Calculated properties

crystal & symmetry & system & theory & remark & result \\
\hline
bixbyite indium sesquioxide & - & Mg atom occupying an In lattice site (Mg_In), indium site having 6 oxygen neighbours, mean distance 2.19 Å, excess of spin-up over spin-down worth 1 μB at charge 0 and 0 μB at charge -1, charge -1 relaxed to a metastable form & r²SCAN & the same atoms are lower as another defect; from an extrapolated curve; such values missed their lab check & structural relaxation energy of the q = 0 state from the atomic positions of the q = -1 state 0.47 eV; Huang–Rhys factor in charge state 0, starting from the geometry of charge state -1 14 \\
gaseous GaMe2(PH3)⁻ & - & singlet, in loosely held pieces, anion of: dimethyl(phosphine)gallium & ωB97X-D3(BJ) & - & net atomic charge of gallium in the Hirshfeld scheme -0.10 e \\
hydroxylated α-Al2O3(0001) (15.3 bridging OH nm⁻²) & - & reaction O-H* + (O)2Zr(C5H5)(NMe2)* → (O)3Zr(C5H5)* + HNMe2 (later ligand exchange; following O-H* + ZrCp(NMe2)3 → O-Zr(C5H5)(NMe2)2* + HNMe2 and then O-H* + O-Zr(C5H5)(NMe2)2* → (O)2Zr(C5H5)(NMe2)* + HNMe2; the grafted Zr is bonded to three O of the surface), lateral cell size 1.37 nm² & r2SCAN+rVV10 & the proton has already passed before the step; the saddle may be that of another motion; the starting fragment isn't quite the equation's; so low a frequency is only rough & lower bound on the magnitude of the TS imaginary frequency 70 1/cm \\
hafnium zirconate & #7 & N–Ga complex (N_O–Ga_Hf), polar orthorhombic phase, Hf and Zr in alternate (001) planes, charge +3, spin 1/2, on the O site with 1 Hf and 2 Zr at a mean 2.11 Å, about C1 symmetry, nucleus: Hf with 7 O at 2.09 to 2.27 Å, 2.98 Å from the atom with the most spin & DD-PBE0 on HSE06 geometries & - & N↑ − N↓ in the atom's Voronoi cell 0.006 electrons \\